When delafossite AgInO2 (space group R-3m) is calculated with DFT-LDA, the calculated energy gap between occupied and unoccupied states is 0.162 eV.

When a substitutional Sn impurity at the Al site (Sn<sub>Al</sub>) (9-fold site) in Al3 Pd1 (space group Pnma) (1 in 24) is calculated with r2SCAN+SOC (remark: doubtful: it includes the strain energy of another functional's geometry), the substitutional energy is 0.68 eV.

We ran r2SCAN meta-GGA on a neutral C interstitial in HfCr3Ge2 (space group P63/mmc) (36-atom cell) (remark: doubtful) and found that its density of states within about 0.4 eV of the Fermi energy is 0.503 states/eV per atom, its DOS spin polarization near E<sub>F</sub> is -52.62 %, its cell spin magnetic moment is 9.007 μ_B and its largest local magnetic moment (spin contribution) is 2.765 μ_B.

We ran vdW-DF3-opt1 on a (100)-oriented surface of Nb1 Pd7 (space group I4/mmm) (9.8 Å film) (remark: doubtful: it includes the strain energy of another functional's geometry) and found that its surface energy σ is 2.16 J m-2.

We ran r2SCAN+rVV10 on a neutral Mg vacancy (next to 4 S) in Mg2Cd2S3Se (space group Cm) (32-atom cell, from the pure elements) (remark: doubtful: it includes the strain energy of another functional's geometry) and found that its formation energy E<sub>f</sub> is 6.30 eV.

We ran r2SCAN meta-GGA on a (11-20)-oriented surface of Al4 Co1 Rh1 Ru2 (space group R3m) (6.2 Å film) and found that its electron work function is 4.72 eV.

We ran GGA-PBEsol on Au1 O2 Rh1 (space group P6<sub>3</sub>/mmc) and found that its Debye temperature (elastic) is 308.4 K.

We ran r2SCAN meta-GGA on a (10-11)-oriented surface of Ca1 Sb2 Zn2 (space group P-3m1) (6.8 Å film) and found that its CBM depth below vacuum is 3.46 eV.

When Cr4 Mo3 (space group I4/mmm) is calculated with GGA-PBEsol, the minimum optical phonon frequency ω<sub>min</sub> at the Γ point (imaginary modes negative) is 89.75 cm⁻¹.

When a (100)-oriented surface of La1 O4 V1 (space group P4/nbm) (11.5 Å film) is calculated with MS-B86bl, the ionisation energy is 6.88 eV.

When neutral S on the Cu site (S<sub>Cu</sub>) in Cu1 K1 S1 (space group P6<sub>3</sub>/mmc) (24-atom cell) is calculated with HSE06 hybrid DFT, the calculated energy gap between occupied and unoccupied states is 0.000 eV.

We ran GGA-PBEsol on Mo3 Ti5 (space group P4/mmm) and found that its formation enthalpy is -0.06 eV per atom.

We ran r2SCAN+SOC on a substitutional Pb impurity at the Mg site (Pb<sub>Mg</sub>) in Au2 Mg1 Y1 (space group P6<sub>3</sub>/mmc) (1 in 8) and found that its substitutional energy is 0.68 eV.

When a substitutional Co impurity at the Ru site (Co<sub>Ru</sub>) in Al1 Nb1 Ni1 Ru1 (space group I-4m2) (1 in 8) is calculated with HSE06 hybrid DFT (remark: doubtful: it includes the strain energy of another functional's geometry), the substitutional energy is 0.74 eV.

When a substitutional F impurity at the O site (F<sub>O</sub>) (next to 3 Ir) in Ir3 Mo1 O8 (space group R-3) (1 in 16) is calculated with DFT-LDA, the density of states within about 0.4 eV of the Fermi energy is 0.385 states/eV per atom.

We ran r2SCAN meta-GGA on Ag1 Cl6 Cr1 Rb2 (space group Fm-3m) and found that its a is 10.10 Å.